According to r²SCAN+rVV10, the (010) surface of CaGe4Se5 (P1) has a surface energy of 0.34 J/m2.